Computed values

- ScZr4N5, (110) thin film, ~10 Å slab cut parallel to {210} of the cubic parent structure, with C occupying the outermost N sites: GGA-PBEsol work function 3.2 eV
- PdNb2S2Se4 in C2/m, no. 12, freestanding sheet, 1-layer: r2SCAN+rVV10 work function 5.5 eV
- Sc2Co2Zn, (100) thin film, roughly 10 angstroms thick, using the ordered phase's crystallographic axes: GGA-PBEsol work function 3.9 eV
- Ba2LaO3 in Immm, no. 71, (001) face, 11.5 Å slab: HSE work function 2.7 eV
- RuPtP in F-43m, (110) surface, 7.8 Å film: HSE work function 4.8 eV
- Rh2B in Pnnm, no. 58, (001) face, 7.9 Å slab: r²SCAN work function 5.0 eV
- MnPt7Si2 in I4/mmm, no. 139, (100) face, 5.9 Å slab: r2SCAN+rVV10 (remark: not the ground state) work function 5.1 eV
- ZrTe, (110) film, about 10 Å thick, with S for the outermost Te: HISS work function 3.4 eV
- MgRuGa2 in P2_1/c, no. 14, (010) face, 3.7 Å slab: LDA work function 3.8 eV
- Sc2Hf3N4 in P-3m1, no. 164, (10-10) face, 8.3 Å slab: r²SCAN work function 3.8 eV
- Hf4Se, (100) film, about 8 Å thick, with Ti for the outermost Hf: HSE12s (remark: doubtful: this k-mesh is coarse for a metal) work function 3.3 eV
- La3CoAl3Sn2 in P-62m, no. 189, (10-10) face, 6.4 Å slab: HSE work function 3.6 eV
- SnSeTe in C2/m, no. 12, (100) face, 11.6 Å slab: GGA-PBEsol work function 5.1 eV
- Zr2TiN in Immm, (100) surface, 4.9 Å film: r2SCAN+SOC work function 2.9 eV
- ScAl2Si2 in P-3m1, no. 164, (11-20) face, 10.3 Å slab: GGA-PBEsol work function 4.3 eV
- MgRh3In2 in P-3m1, no. 164, (11-20) face, 8.9 Å slab: GGA-PBEsol work function 4.5 eV
- Co2ZnAl3 in P4/mmm, no. 123, (101) face, 5.5 Å slab: PBEsol+SOC work function 4.2 eV
- GeSSe, As-on-Se substitution in a sheet, x_As = 8.33%: r2SCAN+D3(BJ) (remark: doubtful) work function 4.4 eV
- Mg4NiO5 in C2/m, no. 12, (100) face, 4.3 Å slab: PBEsol+SOC work function 4.3 eV
- MgIrCoAl in F-43m, no. 216, (110) face, 12.6 Å slab: r²SCAN (remark: doubtful) work function 4.3 eV
- NbPt2 in Immm, no. 71, (110) face, 11.4 Å slab: r²SCAN work function 4.9 eV
- SrMgLaIn in P4mm, (110) surface, 13.9 Å film: MVS work function 3.3 eV
- HfTi3P2 in I4mm, no. 107, (100) face, 5.4 Å slab: GGA-PBEsol work function 3.7 eV
- LaRhP in I4_1md, no. 109, (110) face, 7.2 Å slab: HSE work function 3.3 eV
- Sr2Au2Bi in Cmmm, (110) surface, 4.5 Å film: optB88-vdW work function 3.5 eV
- Ca3NiAl3Si2 in P-62m, no. 189, (10-10) face, 5.9 Å slab: HISS work function 3.5 eV
- Ti2Ga in Cmcm, (001) surface, 4.5 Å film: GGA-PBEsol work function 4.5 eV
- Y4Ag3Zn in P4/mmm, no. 123, (110) face, 5.0 Å slab: r²SCAN work function 3.3 eV
- LiYbO2, (001) thin film, thickness ≈ 7 Å, Y substituted for the outermost Yb: WC work function 4.0 eV
- HfRuPtSi2 in I-4m2, (100) surface, 7.9 Å film: HISS+SOC work function 4.8 eV
- Au4Ag7Sb in C2/m, no. 12, (100) face, 13.0 Å slab: HSE work function 4.3 eV
- MoPt3Cu2 in P4/mmm, (101) surface, 8.0 Å film: r2SCAN+SOC work function 5.2 eV